When CuAg3Au3In5 [P3m1] is calculated with WC (remark: doubtful: it includes the strain energy of another functional's geometry), the E_form is 0.0 eV per atom.

We ran r2SCAN+rVV10 on In4CuO7 [C2/m] and found that its E_form is -1.5 eV per atom.